DFT results

cubic Cl8Li6Mn in No. 225 | r2SCAN | largest spin moment on one atom: 4.517 μB